We ran r2SCAN+rVV10 on HBr on the Si(100)-(2×1):Br surface, one Br on every dimer atom (coverage 0.85 per nm², intact) and found that its net Bader charge on the adsorbate is 0.00 e and its vacuum level shift on adsorption is 0.21 eV.
We ran r2SCAN+rVV10 on the band of the O-H stretch of hydrogen-bonded OH bonded to Si (one mode per cell) at the reacting site after the step O-HfCl3* + iPrOH → O-HfCl2(OiPr)* + HCl (earlier: HfCl4 binds at O-H and loses Cl as HCl) on α-cristobalite SiO2(101) with a single-silanol density of 4.9 nm⁻² (1.6 nm² cell) (remark: the product may have lower forms) and found that its mean length of the stretching bonds is 0.973 Å, its Cartesian force constant between the bond's two atoms (along the bond) is 43.7 eV/Å² and its hydrogen-bond length from H to Cl is 2.20 Å.
When the reaction cyclo[CH2CH2CH2CH2CHCH]* → cyclo[CH2CH2CH2CHCHCH]* + H* on Si/Ti-terminated Ti5Si3(0001) is calculated with rev-vdW-DF2 (remark: not checked against measurements; the program warned about an electronic state), the reaction energy (each species adsorbed separately) is -0.89 eV.
We ran r2SCAN on HSE06 geometries on a C-on-O substitution (C_O) in tetragonal rutile tin(IV) oxide (charge +3, spin 1/2, about C1 symmetry, nucleus: Sn with 5 O at 2.00 to 2.04 Å, 2.81 Å from the atom with the most spin) (remark: this charge is never the stable one; a lower, rearranged state exists) and found that its net spin on the atom (in its Voronoi cell) is 0.046 electrons.
When an ordered monolayer of the sulfonic acid C18H38O3S (R-SO3H → RSO3* + ½ H2, R = octadecyl) on clean rhodium (111) surface (3.22 molecules per nm², 1 per cell) is calculated with optB88-vdW on rev-vdW-DF2 geometries (remark: not checked against measurements), the reaction energy per molecule (from the uncoated surface and the gas, negative if favourable) is -3.23 eV.
When an extra Co atom in amorphous Ge2As3Se5 (charge 0, mean over cells) is calculated with r2SCAN+rVV10 on r2SCAN geometries (remark: not checked against measurements; a learned potential made the glass; the guest binds to a flaw of the glass in some cells; charge or spin leaves the guest in some cells; an electronic state is unsure; a lower path may be missing), the barrier to migrate 10 Å from its lowest site is 1.23 eV.
We ran r2SCAN meta-GGA on vacancy-mediated migration of Ta in cubic ruthenium monoaluminide in #221 (starting from Ta on Ru's site and a vacancy of Ru, whose lowest pair has Ta moved to Al's site) (remark: this method missed its lab check; an upper bound) and found that its activation energy of diffusion at a fixed vacancy concentration is 1.93 eV.
We ran r2SCAN+rVV10 on rescaled rev-vdW-DF2 geometries on S in place of one Si atom 5.4 Å below the Si-terminated C49-TiSi2(021) surface (axes a < c < b) (remark: the same calculation in rev-vdW-DF2 missed its lab check on pure metals; the real surface would probably be partly covered by its own adatoms) and found that its substitution energy (S taken from gaseous H2S minus H2, Si returned to solid Si) is 0.38 eV.